| formula | space group | case | method | remark | result |
|---|---|---|---|---|---|
| hexagonal gallium nitride | - | defect pair of manganese at the gallium position and a beryllium interstitial defect (Mn_Ga–Be_i), in its lowest form at each charge | r²SCAN | the pair may not be bound; not checked against measurements | relaxation volume (charge +3, Fermi level at the valence band top) 8.8 Å³; relaxation volume (charge +3, Fermi level at the conduction band bottom) 26.0 Å³; slope of the formation energy with tensile biaxial strain in the (001) plane (charge +3, Fermi level at the valence band top) -230 meV/%; slope of the formation energy with tensile strain under uniaxial stress along [100] (charge +3, Fermi level at the valence band top, minimum over orientations) -96 meV/%; slope of the formation energy with tensile strain under uniaxial stress along [100] (charge +3, Fermi level at the valence band top, maximum over orientations) -41 meV/% |
| ZB indium phosphide | - | defect pair of zirconium at the indium position and an indium vacancy (ZrIn–VIn), in the lowest form on its migration path | HSE | the same calculation in r2SCAN missed its lab check | lowest principal value of the elastic dipole (positive if it expands the crystal) (charge -2, Fermi level at the valence band top) -7.7 eV; middle principal value of the elastic dipole (positive if it expands the crystal) (charge -2, Fermi level at the valence band top) -6.9 eV; highest principal value of the elastic dipole (positive if it expands the crystal) (charge -2, Fermi level at the valence band top) -6.2 eV |
| atomic H on NH-precovered Ru(10-15) (8.9 NH/nm²) | - | 1.35 nm² cell | rev-vdW-DF2 | - | shortest bond from adsorbate H to surface Ru 1.78 Å |
| I adsorbed on clean Au(100), coverage 3.0 nm⁻² | - | 1.34 nm² cell | r2SCAN+rVV10 | from a provisional projection | mean ICOHP of the intact back bonds to Au before the modification (surface Au bonded to 1 I of the added atoms) -0.71 eV; mean ICOHP of the intact back bonds to Au after the modification (surface Au bonded to 1 I of the added atoms) -0.64 eV |
| inward O diffusion step at the IrAl(110) surface terminated by Al and Ir | - | the most weakly bound atom of an adsorbed layer of 5.9 O atoms/nm² (3 per cell), with the others left on the surface, from its most stable site on the surface to that up to 2.15 Å deep | BEEF-vdW on rescaled rev-vdW-DF2 geometries | not checked against measurements; the saddle leads to a state with another adatom moved | overall barrier (without zero-point energy) 2.68 eV |
| O vacancy with 2 neighboring O replaced by 2 N, near the a-HfO2/a-In2O3 interface | - | 0.0 Å into the amorphous HfO2 from interface 1 | HSE | one site in one model; shallow levels aren't counted; involves a charge at which two N have bonded as N2 or its anion; the defect moves or rebonds away from this site; includes a wider rearrangement of the stack; its depth differs with its charge | stable charge with the Fermi level at the VBM of amorphous In2O3 6 e; stable charge with the Fermi level at the CBM of amorphous In2O3 5 e |
| amorphous In-Ga-Zn-O (In:Ga:Zn = 3:2:1) | - | Ga atom (bonded to 4 O; 3.48 Å from the defect) at an O vacancy (charge 0; the missing O was bonded to 1 In, 1 Ga and 1 Zn; nearest metals Zn at 1.5 Å, Ga at 1.7 Å, In at 2.5 Å, In at 3.1 Å and Ga at 3.4 Å) | r²SCAN | such values missed their lab check; a learned potential made the glass; the sign means little, as η is near 1 | quadrupole coupling C_Q of ⁷¹Ga -22.8 MHz; field-gradient asymmetry η 0.98 |
| O-vacancy–H complex near the interface of SiO2 on the basal polar faces of 4H-SiC | - | 3.1 Å into the amorphous SiO2 from interface 1, the Si face, (0001), of 4H-SiC against SiO2 | r²SCAN | one site in one model; a metastable level in HSE06; the passivant doesn't stay bonded at the defect; the same calculation in HSE06 missed its lab check | transition level above valence band of 4H-SiC (+3/+2) 0.14 eV |
| Si3H8 adsorbed on Si-terminated IrSi(011) (b < a < c) precovered with 7.6 Si nm⁻² | - | 1.57 nm² cell | r2SCAN+rVV10//rev-vdW-DF2 | the same calculation in rev-vdW-DF2 missed its lab check on clean surfaces; an adsorbed state may be short-lived; it may split as it lands; it binds differently on the clean surface | change in adsorption energy from the clean surface (positive if weaker) 0.10 eV |
| MgAl2O4 (amorphous) | - | one H2O molecule, at one cell's lowest site, centred 2.02 Å from the nearest atom of the undisturbed glass, closest contact H to O 1.50 Å, at rest | r2SCAN+rVV10 | a learned potential made the glass; bonds of the glass change; for the intact gas, which may also react with the glass | harmonic wavenumber of the guest with the glass held still (7th highest mode) 320 cm-1; harmonic wavenumber of the guest with the glass held still (8th highest mode) 290 cm-1; harmonic wavenumber of the guest with the glass held still (9th highest mode) 160 cm-1 |
| amorphous SiOₓ with x = 1.5 (modelled as Si44O66) | - | one N2 molecule, at one cell's bottleneck, in a ring of 6 Si and 6 O atoms, centred 2.18 Å from the nearest atom of the undisturbed glass, closest contact N to O 2.58 Å, at the transition state | r2SCAN+rVV10 | the glass is a bond-switching model | harmonic wavenumber of the guest with the glass held still (highest mode) 2490 cm-1; harmonic wavenumber of the guest with the glass held still (2nd highest mode) 280 cm-1; harmonic wavenumber of the guest with the glass held still (3rd highest mode) 260 cm-1; harmonic wavenumber of the guest with the glass held still (4th highest mode) 230 cm-1; harmonic wavenumber of the guest with the glass held still (5th highest mode) 210 cm-1 |
| corundum (alumina) | - | cobalt at the aluminum position (CoAl), net spin 2 μB at charge 0 and 3 μB at charge -1, in a metastable form at charge 0 | HISS | a lower electronic state was found; this method missed its lab check | transition level above valence band (0/-1) 2.92 eV; transition level below conduction band (0/-1) 6.52 eV |
| monoclinic hafnium oxide | #14 | defect pair of titanium at the hafnium position and a lithium interstitial defect (Ti_Hf–Li_i), charge 0, spin 1/2, about C1 symmetry, nucleus: O with 1 Li at 2.07 Å, 3 Hf at 2.17 to 2.25 Å and 1 Ti at 2.24 Å, 2.24 Å from the atom with the most spin | r2SCAN on HSE06 geometries | in a test radical the isotropic part was over 25% off the all-electron value | isotropic ¹⁷O hyperfine coupling a -0.42 MHz; axial ¹⁷O hyperfine coupling b (A∥ = a + 2b) -1.99 MHz |
| Pt2Si (diplatinum silicide) | #139 | in tension along [001], other stresses relaxed | r²SCAN | - | transverse strain (perpendicular to the load and to [100], at 15% tensile strain) -3.6 % |
| (100) facet of LiF | - | ligand transfer F* + SiCl3(CH3) → Cl* + SiFCl2(CH3), which hands Cl to a top Li atom (originally bonded to 5 F), 1.18 nm² cell | transition-state theory on rev-vdW-DF2//r2SCAN+rVV10 | r2SCAN+rVV10 missed its lab check on barriers; a lower path may exist; the products lie above the transition state | log10 of the rate of crossing the barrier in s⁻¹ (from the gas at 1 Torr, per free site, 150 °C) -7.4; log10 of the rate of crossing the barrier in s⁻¹ (from the gas at 1 Torr, per free site, 250 °C) -5.8; log10 of the rate of crossing the barrier in s⁻¹ (from the gas at 1 Torr, per free site, 350 °C) -4.6; log10 of the rate constant of crossing the barrier in s⁻¹ (from the adsorbed state, 150 °C) 1.1; log10 of the rate constant of crossing the barrier in s⁻¹ (from the adsorbed state, 250 °C) 3.2; log10 of the rate constant of crossing the barrier in s⁻¹ (from the adsorbed state, 350 °C) 4.7 |
| a single Ru adatom on Pt(111) under 1.5% of biaxial tension | - | - | transition-state theory on r2SCAN+rVV10 with PBEsol's prefactor | not checked against measurements; the slab's magnetism may be an artefact | rate per path of hopping in the easiest direction (25 °C) 9e+06 s⁻¹; rate per path of hopping in the easiest direction (100 °C) 1.2e+08 s⁻¹; rate per path of hopping in the easiest direction (250 °C) 2.4e+09 s⁻¹; rate per path of hopping in the easiest direction (400 °C) 1.3e+10 s⁻¹ |